Calculated properties

[HSE] Si₂N₂O in Cmc2₁, Al–O defect pair (Al(Si)–O(N)), charge +1, spin 1/2, about C1 symmetry, nucleus: O with 2 Si at 1.61 to 1.64 Å, 2.72 Å from the atom with the most spin: ¹⁷O isotropic hyperfine coupling constant = -3.44 MHz, uniaxial hyperfine constant b of the oxygen-17 nucleus (A∥ = a + 2b) = -5.60 MHz, ¹⁷O quadrupole coupling constant = -5.36 MHz, EFG asymmetry parameter η = 0.20, N↑ − N↓ in the atom's Voronoi cell = 0.029 electrons, spin-up minus spin-down s occupation in the atom's PAW sphere = 0.001 electrons
[rev-vdW-DF2] SiH₃OCH₃ on Si-terminated HfSi(210) (b < c < a setting) (remark: this method missed its lab check): adsorbate binding energy (negative = attractive) = -1.67 eV, formation energy ΔE_f with respect to gaseous CH₄, H₂O, SiH₄ and H₂ = -1.19 eV